Simulation summary

| Crystal | Space group | Case | Functional | Remark | Result |
|---|---|---|---|---|---|
| ordered Zn0.25Cd0.75S | #215 | - | PBEsol | - | bulk modulus K 65 GPa |
| HfMoN2 | P-6m2 | (11-20) surface, 5.9 Å film | PBE | - | density of states N(E) averaged over approximately EF ± 0.2 eV 0.606 states/eV per atom |
| ordered Sc0.5Al0.5N | #65 | neutral V_Al, 32-atom supercell under +1.6% (110) biaxial strain ({100} of the parent cubic lattice), pure-element chemical potentials | r²SCAN+rVV10 | doubtful: it includes the strain energy of another functional's geometry | formation enthalpy 6.7 eV |
| ZrNCl | R-3m | neutral Cl interstitial, 24-atom cell | PBE+D3(BJ) | doubtful | cell spin magnetic moment 0.500 μB; largest atomic spin magnetic moment 0.180 μB |
| Ti2CSn MAX phase | P63/mmc | neutral C interstitial, under +1.6% of biaxial strain in the (0001) plane (on the ordered crystal's own axes), 32-atom cell, from the pure elements | PBEsol | - | formation enthalpy 2.5 eV |
| HfTiV2O8 | #6 | - | PBEsol | - | formation energy per atom -2.8 eV/atom |
| Ge4Si3C(11-20) slab | #156 | 7.6 Å thin film | PBE | - | mean distance to the closest neighbouring atom 2.225 Å; distance between the top and bottom atomic planes of the slab 6.638 Å; min. internuclear distance 1.888 Å |
| TiNbS4 | #65 | - | RPBE | - | Fermi-level density of states 0.512 states/eV per atom |